Zn5S2Te3 (Imm2) was studied in PBEsol, where its Hill-averaged shear modulus G_H equals 27.40 GPa, its polycrystalline Young's modulus (Hill) equals 71.02 GPa, its maximum phonon frequency at Γ (simulation cell) equals 300.1 cm-1, its ν_VRH equals 0.296, its aggregate compressional wave velocity V_P equals 4.214 km/s and its speed of sound (shear waves, polycrystal) equals 2.268 km/s.

Within PET-OMAD-S (machine-learned potential), CaBa₃ (Fm3̄m) is found to have a Hill-averaged shear modulus G_H of 5.12 GPa, a polycrystalline Young's modulus (Hill) of 13.04 GPa, an elastic modulus C11 of 13.16 GPa, an elastic modulus C12 of 7.79 GPa, an elastic modulus C44 of 7.88 GPa and a ν_VRH of 0.273.

SnGeSSe (R3m) was studied in MACE-MPA-0 (machine-learned potential), where its Hill-averaged shear modulus G_H equals 13.42 GPa, its polycrystalline Young's modulus (Hill) equals 35.20 GPa, its elastic modulus C11 equals 67.81 GPa, its elastic modulus C12 equals 23.86 GPa, its elastic modulus C13 equals 24.71 GPa and its elastic modulus C33 equals 28.12 GPa.

K₂MgTe₂ (Ibam) was studied in PET-OMAD-S+D3(BJ) (machine-learned potential), where its Hill-averaged shear modulus G_H equals 7.34 GPa, its polycrystalline Young's modulus (Hill) equals 19.67 GPa, its ν_VRH equals 0.341, its aggregate compressional wave velocity V_P equals 2.959 km/s, its speed of sound (shear waves, polycrystal) equals 1.455 km/s and its Debye temperature derived from elastic moduli equals 149.8 K.

Within PET-MAD-S 1.6+D3(BJ) (machine-learned potential), KAgCdS₂ (P2/c) is found to have a Hill-averaged shear modulus G_H of 9.78 GPa, a polycrystalline Young's modulus (Hill) of 25.75 GPa, a maximum phonon frequency at Γ (simulation cell) of 339.2 cm-1, a ν_VRH of 0.317, an aggregate compressional wave velocity V_P of 2.942 km/s and a speed of sound (shear waves, polycrystal) of 1.524 km/s.

Within MACE-MPA-0 (machine-learned potential), ZrNbAl₄ (F4̄3m) is found to have a Hill-averaged shear modulus G_H of 86.59 GPa, a polycrystalline Young's modulus (Hill) of 218.3 GPa, an elastic modulus C11 of 266.5 GPa, an elastic modulus C12 of 94.54 GPa, an elastic modulus C44 of 87.01 GPa and a ν_VRH of 0.260.

TaGeAs (P3212) was studied in PET-OMat-S (machine-learned potential), where its Hill-averaged shear modulus G_H equals 66.56 GPa, its polycrystalline Young's modulus (Hill) equals 173.2 GPa, its maximum phonon frequency at Γ (simulation cell) equals 221.3 cm-1, its excess enthalpy over a mechanical mixture of P6222 TaGe₂ and P6222 TaAs₂ equals 15.22 meV atom⁻¹, its ν_VRH equals 0.301 and its aggregate compressional wave velocity V_P equals 4.641 km/s.

YCuNiP₂ (I4̄m2) was studied in PET-OMat-S (machine-learned potential) (remark: doubtful: the cell is unstable against strain in DFT), where its Hill-averaged shear modulus G_H equals 49.40 GPa, its polycrystalline Young's modulus (Hill) equals 130.5 GPa, its elastic modulus C11 equals 223.2 GPa, its elastic modulus C12 equals 55.89 GPa, its elastic modulus C13 equals 95.13 GPa and its elastic modulus C33 equals 157.9 GPa.

Bi₄SSe₃Te₂ (R3m) was studied in MACE-MPA-0+D3(BJ) (machine-learned potential), where its Hill-averaged shear modulus G_H equals 16.16 GPa, its polycrystalline Young's modulus (Hill) equals 42.21 GPa, its elastic modulus C11 equals 70.34 GPa, its elastic modulus C12 equals 26.95 GPa, its elastic modulus C13 equals 26.61 GPa and its elastic modulus C33 equals 39.23 GPa.

Within SevenNet-l3i5 (machine-learned potential), Ti₂GaS (R3m) is found to have a Hill-averaged shear modulus G_H of 39.82 GPa, a polycrystalline Young's modulus (Hill) of 107.6 GPa, an elastic modulus C11 of 165.5 GPa, an elastic modulus C12 of 102.5 GPa, an elastic modulus C13 of 102.5 GPa and an elastic modulus C33 of 142.6 GPa.

Within PET-OMAD-S (machine-learned potential), Rb₂Na₂SeTe (P4mm) is found to have a Hill-averaged shear modulus G_H of 10.00 GPa, a polycrystalline Young's modulus (Hill) of 25.33 GPa, an elastic modulus C11 of 33.09 GPa, an elastic modulus C12 of 6.32 GPa, an elastic modulus C13 of 14.08 GPa and an elastic modulus C33 of 28.24 GPa.

Mg₃ZnSe₄ (P4̄3m) was studied in PET-OMat-S (machine-learned potential), where its Hill-averaged shear modulus G_H equals 18.57 GPa, its polycrystalline Young's modulus (Hill) equals 49.24 GPa, its elastic modulus C11 equals 62.61 GPa, its elastic modulus C12 equals 39.35 GPa, its elastic modulus C44 equals 25.42 GPa and its ν_VRH equals 0.326.